{"compound": "CsK2V8O17", "space_group": "Cm, no. 8", "method": "r2SCAN meta-GGA", "maximum spin magnetic moment on a single atom [μB]": 1.740}
{"compound": "NaCo5O3F5", "space_group": "Cm, no. 8", "system": "+3% axial strain in the [010] direction", "method": "DFT (PBE)", "remark": "not the ground state", "maximum spin magnetic moment on a single atom [μB]": 2.458, "strain energy per atom [meV atom⁻¹]": 2.020, "σ (uniaxial, tension positive) [GPa]": 1.483}
{"compound": "Zr11VO24", "space_group": "Pmm2, no. 25", "method": "r2SCAN meta-GGA", "maximum spin magnetic moment on a single atom [μB]": 0.770}
{"compound": "Cu2V3BiO8", "space_group": "P-1, no. 2", "method": "r2SCAN meta-GGA", "maximum spin magnetic moment on a single atom [μB]": 1.690}